Q: What does HSE06 give for an O vacancy near the interface of monoclinic ZrO₂ with its (001) face on amorphous SiO₂ (2.6 Å into the monoclinic ZrO2 from interface 2, at a site bonded to 4 Zr) (remark: one site in one model; this method missed its lab check)?
A: The VBM-referenced vertical level of monoclinic ZrO₂, charge +1 to 0 is 4.94 eV, the reorganization energy in the final charge state, q = +1 → 0 is 0.98 eV, the VBM-referenced vertical level of monoclinic ZrO₂, charge 0 to +1 is 2.93 eV, the reorganization energy in the final charge state, q = 0 → +1 is 1.03 eV and the mass-weighted distortion ΔQ (+1/0) is 3.1 amu^½ Å.